At the HSE06 level, Mg on the B site in hexagonal BN (at the measured lattice, charge 0, spin 1/2, about C1 symmetry, nucleus: N with 2 B at 1.39 to 1.41 Å and 1 Mg at 1.93 Å, 2.72 Å from the atom with the most spin) shows a principal component of A(¹⁴N) with the smallest absolute value of 15.8 MHz, a principal component of A(¹⁴N) with the second-largest magnitude of 16.6 MHz, a largest-magnitude principal component of the nitrogen-14 hyperfine interaction of 45.5 MHz and a part of the ¹⁴N hyperfine constant a_iso due to core-electron spin polarization of -9.44 MHz.
At the HSE06 level, a pair made of Mg on the Al site and Mg on the Al site in AlN (charge +1, spin 3/2, about C1 symmetry, nucleus: N with 3 Al at 1.90 to 1.94 Å and 1 Mg at 2.13 Å, 3.46 Å from the atom with the most spin) shows a principal component of A(¹⁴N) with the smallest absolute value of -5.02 MHz, a principal component of A(¹⁴N) with the second-largest magnitude of -5.16 MHz, a largest-magnitude principal component of the nitrogen-14 hyperfine interaction of 25.9 MHz and a part of the ¹⁴N hyperfine constant a_iso due to core-electron spin polarization of -10.3 MHz.
According to HSE06, a pair made of N on the O site and Al on the Zr site in HfZrO4 in Pc (polar orthorhombic phase, Hf and Zr in alternate (001) planes, charge +3, spin 1/2, on the O site with 1 Hf and 2 Zr at a mean 2.11 Å, about C1 symmetry, nucleus: N with 2 O at 1.32 to 1.35 Å and 1 Al at 1.94 Å, part of the defect and with the most spin) has a principal component of A(¹⁴N) with the smallest absolute value of 8.19 MHz, a principal component of A(¹⁴N) with the second-largest magnitude of 9.51 MHz, a largest-magnitude principal component of the nitrogen-14 hyperfine interaction of 115 MHz and a part of the ¹⁴N hyperfine constant a_iso due to core-electron spin polarization of -34.6 MHz.
According to HSE06, a pair made of interstitial H and N on the O site in theta-Al2O3 (charge -1, spin 1/2, on the O site with 3 Al at a mean 1.83 Å, about Cs symmetry, nucleus: N with 1 H at 1.09 Å and 3 Al at 1.80 to 1.91 Å, part of the defect, 1.09 Å from the atom with the most spin) (remark: this charge is never the stable one) has a principal component of A(¹⁴N) with the smallest absolute value of 44.6 MHz, a principal component of A(¹⁴N) with the second-largest magnitude of 44.6 MHz, a largest-magnitude principal component of the nitrogen-14 hyperfine interaction of 64.0 MHz and a part of the ¹⁴N hyperfine constant a_iso due to core-electron spin polarization of -5.67 MHz.
According to HSE06, Au on Ga's site in wurtzite GaN in P63mc (charge -1, spin 1/2, about C3v symmetry, nucleus: N with 3 Ga at 1.92 Å and 1 Au at 2.15 Å, 2.15 Å from the atom with the most spin) has a principal component of A(¹⁴N) with the smallest absolute value of 17.3 MHz, a principal component of A(¹⁴N) with the second-largest magnitude of 17.3 MHz, a largest-magnitude principal component of the nitrogen-14 hyperfine interaction of 65.1 MHz and a part of the ¹⁴N hyperfine constant a_iso due to core-electron spin polarization of -16.1 MHz.